Simulation summary

r2SCAN+rVV10 predicts that a-Hf0.82Zr0.18Ox (remark: a learned potential made the glass) has a constant-volume specific heat (harmonic approximation, 100 K) of 0.121 J g⁻¹ K⁻¹, a constant-volume specific heat (harmonic approximation, 150 K) of 0.182 J g⁻¹ K⁻¹, a constant-volume specific heat (harmonic approximation, 200 K) of 0.229 J g⁻¹ K⁻¹, a constant-volume specific heat (harmonic approximation, 250 K) of 0.265 J g⁻¹ K⁻¹, a constant-volume specific heat (harmonic approximation, 300 K) of 0.291 J g⁻¹ K⁻¹ and a constant-volume specific heat (harmonic approximation, 400 K) of 0.324 J g⁻¹ K⁻¹. r2SCAN+rVV10 predicts that a-Si0.81N0.12O0.07 (ρ = 2.475 g/cm³) (remark: a learned potential made the glass) has a constant-volume specific heat (harmonic approximation, 100 K) of 0.273 J g⁻¹ K⁻¹, a constant-volume specific heat (harmonic approximation, 150 K) of 0.436 J g⁻¹ K⁻¹, a constant-volume specific heat (harmonic approximation, 200 K) of 0.562 J g⁻¹ K⁻¹, a constant-volume specific heat (harmonic approximation, 250 K) of 0.655 J g⁻¹ K⁻¹, a constant-volume specific heat (harmonic approximation, 300 K) of 0.722 J g⁻¹ K⁻¹ and a constant-volume specific heat (harmonic approximation, 400 K) of 0.810 J g⁻¹ K⁻¹. r2SCAN+rVV10 predicts that amorphous Hf55Al45 oxynitride with 50% N (remark: a learned potential made the glass) has a constant-volume specific heat (harmonic approximation, 100 K) of 0.123 J g⁻¹ K⁻¹, a constant-volume specific heat (harmonic approximation, 150 K) of 0.189 J g⁻¹ K⁻¹, a constant-volume specific heat (harmonic approximation, 200 K) of 0.245 J g⁻¹ K⁻¹, a constant-volume specific heat (harmonic approximation, 250 K) of 0.290 J g⁻¹ K⁻¹, a constant-volume specific heat (harmonic approximation, 300 K) of 0.324 J g⁻¹ K⁻¹ and a constant-volume specific heat (harmonic approximation, 400 K) of 0.370 J g⁻¹ K⁻¹. r2SCAN+rVV10 gives a-AlBaSiOxNy (Al:Ba:Si = 62:20:18, O:N = 66:34) (remark: a learned potential made the glass) a constant-volume specific heat (harmonic approximation, 100 K) of 0.197 J g⁻¹ K⁻¹, a constant-volume specific heat (harmonic approximation, 150 K) of 0.308 J g⁻¹ K⁻¹, a constant-volume specific heat (harmonic approximation, 200 K) of 0.404 J g⁻¹ K⁻¹, a constant-volume specific heat (harmonic approximation, 250 K) of 0.483 J g⁻¹ K⁻¹, a constant-volume specific heat (harmonic approximation, 300 K) of 0.546 J g⁻¹ K⁻¹ and a constant-volume specific heat (harmonic approximation, 400 K) of 0.634 J g⁻¹ K⁻¹. r2SCAN+rVV10 predicts that a-In0.46Ga0.37Sn0.17O1.58 (remark: a learned potential made the glass) has a constant-volume specific heat (harmonic approximation, 100 K) of 0.174 J g⁻¹ K⁻¹, a constant-volume specific heat (harmonic approximation, 150 K) of 0.255 J g⁻¹ K⁻¹, a constant-volume specific heat (harmonic approximation, 200 K) of 0.318 J g⁻¹ K⁻¹, a constant-volume specific heat (harmonic approximation, 250 K) of 0.364 J g⁻¹ K⁻¹, a constant-volume specific heat (harmonic approximation, 300 K) of 0.399 J g⁻¹ K⁻¹ and a constant-volume specific heat (harmonic approximation, 400 K) of 0.442 J g⁻¹ K⁻¹. r2SCAN+rVV10 gives a-Ga0.18Se0.33S0.49 (remark: a learned potential made the glass) a constant-volume specific heat (harmonic approximation, 500 K) of 0.443 J g⁻¹ K⁻¹ and a constant-volume specific heat (harmonic approximation, 600 K) of 0.448 J g⁻¹ K⁻¹. r2SCAN gives Fe0.72Zr0.13Si0.15 metallic glass (remark: a learned potential made the glass) a constant-volume specific heat (harmonic approximation, 500 K) of 0.428 J g⁻¹ K⁻¹ and a constant-volume specific heat (harmonic approximation, 600 K) of 0.433 J g⁻¹ K⁻¹. r2SCAN+rVV10 gives a-Si-N-C-H (29 at.% N, 8 at.% C and 5 at.% H, balance Si, ρ = 2.353 g/cm³) (remark: a learned potential made the glass) a constant-volume specific heat (harmonic approximation, 500 K) of 0.953 J g⁻¹ K⁻¹ and a constant-volume specific heat (harmonic approximation, 600 K) of 1.01 J g⁻¹ K⁻¹. r2SCAN+rVV10 gives a-Zr0.62La0.38O1.81 (remark: a learned potential made the glass) a constant-volume specific heat (harmonic approximation, 100 K) of 0.175 J g⁻¹ K⁻¹, a constant-volume specific heat (harmonic approximation, 150 K) of 0.261 J g⁻¹ K⁻¹, a constant-volume specific heat (harmonic approximation, 200 K) of 0.325 J g⁻¹ K⁻¹, a constant-volume specific heat (harmonic approximation, 250 K) of 0.370 J g⁻¹ K⁻¹, a constant-volume specific heat (harmonic approximation, 300 K) of 0.402 J g⁻¹ K⁻¹ and a constant-volume specific heat (harmonic approximation, 400 K) of 0.440 J g⁻¹ K⁻¹. r2SCAN+rVV10 gives amorphous As37Ge31S32 (remark: a learned potential made the glass) a constant-volume specific heat (harmonic approximation, 500 K) of 0.400 J g⁻¹ K⁻¹ and a constant-volume specific heat (harmonic approximation, 600 K) of 0.403 J g⁻¹ K⁻¹. r2SCAN+rVV10 gives a-Sn0.71Al0.29O1.855 (remark: a learned potential made the glass) a constant-volume specific heat (harmonic approximation, 500 K) of 0.511 J g⁻¹ K⁻¹ and a constant-volume specific heat (harmonic approximation, 600 K) of 0.531 J g⁻¹ K⁻¹. r2SCAN+rVV10 gives a-In0.11Ge0.44Te0.18Se0.27 (remark: a learned potential made the glass) a constant-volume specific heat (harmonic approximation, 500 K) of 0.276 J g⁻¹ K⁻¹ and a constant-volume specific heat (harmonic approximation, 600 K) of 0.278 J g⁻¹ K⁻¹. r2SCAN+rVV10 gives a-SiOxNy (O:N = 55:45) (remark: a learned potential made the glass) a constant-volume specific heat (harmonic approximation, 100 K) of 0.200 J g⁻¹ K⁻¹, a constant-volume specific heat (harmonic approximation, 150 K) of 0.351 J g⁻¹ K⁻¹, a constant-volume specific heat (harmonic approximation, 200 K) of 0.487 J g⁻¹ K⁻¹, a constant-volume specific heat (harmonic approximation, 250 K) of 0.605 J g⁻¹ K⁻¹, a constant-volume specific heat (harmonic approximation, 300 K) of 0.706 J g⁻¹ K⁻¹ and a constant-volume specific heat (harmonic approximation, 400 K) of 0.859 J g⁻¹ K⁻¹. r2SCAN+rVV10 predicts that a-Si0.74Ba0.26O1.74 (remark: a learned potential made the glass) has a constant-volume specific heat (harmonic approximation, 500 K) of 0.659 J g⁻¹ K⁻¹ and a constant-volume specific heat (harmonic approximation, 600 K) of 0.696 J g⁻¹ K⁻¹. r2SCAN+rVV10 gives a-Si0.5B0.31Ti0.19O1.845 (remark: a learned potential made the glass) a constant-volume specific heat (harmonic approximation, 500 K) of 0.980 J g⁻¹ K⁻¹ and a constant-volume specific heat (harmonic approximation, 600 K) of 1.05 J g⁻¹ K⁻¹. r2SCAN+rVV10 gives amorphous Ta59Nb41 oxide (remark: a learned potential made the glass) a constant-volume specific heat (harmonic approximation, 100 K) of 0.151 J g⁻¹ K⁻¹, a constant-volume specific heat (harmonic approximation, 150 K) of 0.223 J g⁻¹ K⁻¹, a constant-volume specific heat (harmonic approximation, 200 K) of 0.277 J g⁻¹ K⁻¹, a constant-volume specific heat (harmonic approximation, 250 K) of 0.318 J g⁻¹ K⁻¹, a constant-volume specific heat (harmonic approximation, 300 K) of 0.349 J g⁻¹ K⁻¹ and a constant-volume specific heat (harmonic approximation, 400 K) of 0.391 J g⁻¹ K⁻¹.